Q: What does DFT-PBEsol give for the (001) face of Rh₂MgSi in Cmcm (10.5 Å thick film)?
A: The WF is 4.18 eV.

Q: What does B3LYP give for a neutral Si-on-Ge antisite (Si(Ge)) (site 4 of 7) in ordered Ge₀.₇Si₀.₃ in Cm (30-atom host supercell)?
A: The calculated widest band gap in the vicinity of the Fermi level is 1.495 eV and the calculated highest occupied to lowest unoccupied eigenvalue gap is 1.495 eV.